* C$_3$H$_{18}$N$_3$Na$_3$O$_9$S$_3$ in R-3, no. 148: r²SCAN+rVV10 conduction-band effective mass 20.00 mₑ
* NbRuGa in P-62m, no. 189: r2SCAN meta-GGA principal EFG component V$_{zz}$ at the Nb site 2.41 ×10²¹ V/m², EFG asymmetry parameter η at the Nb site 0.87, absolute value of the nuclear quadrupole coupling constant of niobium 18.6 MHz, highest pure quadrupole resonance frequency of niobium 2.91 MHz, principal EFG component V$_{zz}$ at the Ga site 6.90 ×10²¹ V/m², EFG asymmetry parameter η at the Ga site 0.04
* IrPt2Ge4 in C2/m: r2SCAN meta-GGA iridium 5d occupation number per atom 8.1, barycentre of the filled part of the Ir 5d band referenced to the Fermi energy -3.21 eV, platinum 5d occupation number per atom 8.9, barycentre of the filled part of the Pt 5d band referenced to the Fermi energy -4.09 eV, germanium 4s occupation number per atom 1.5, barycentre of the filled part of the Ge 4s band referenced to the Fermi energy -8.90 eV
* Mg$_3$Ru$_2$PdSn$_3$ in P-62m, no. 189: r2SCAN meta-GGA wavelength of the reflectance dip 480 nm, dip reflectance 40 %
* GdY$_2$Mg$_3$HgAl$_2$ in Amm2, no. 38: r2SCAN meta-GGA E$_{form}$ -0.42 eV/atom
* Y$_3$Zn in P4/mmm, no. 123: r2SCAN meta-GGA elastic tensor component C$_{11}$ 84.4 GPa, elastic tensor component C$_{12}$ 25.1 GPa, elastic tensor component C$_{13}$ 30.3 GPa, elastic tensor component C$_{33}$ 66.3 GPa, elastic tensor component C$_{44}$ 31.5 GPa, elastic tensor component C$_{66}$ 24.4 GPa
* Al$_2$GeO$_4$(OH)$_2$ in C2/c, no. 15: HSE06 hybrid DFT theoretical bandgap 6.30 eV
* SrLa2Ga4 in Immm: r2SCAN meta-GGA Sr 4d projected DOS at the Fermi level (states/eV per Sr atom) 0.38, La 5d projected DOS at the Fermi level (states/eV per La atom) 0.79, La 4f projected DOS at the Fermi level (states/eV per La atom) 0.064, Ga 4s projected DOS at the Fermi level (states/eV per Ga atom) 0.015, Ga 4p projected DOS at the Fermi level (states/eV per Ga atom) 0.32